Computed values

## B at the Σ9 (114)[1-10] symmetric tilt grain boundary in fcc Rh, most stable interstitial site, one solute atom per 1.23 nm²
r²SCAN results
remark: this method missed its lab check
ΔE_seg from a bulk Rh interstitial site (negative = attractive): -0.62 eV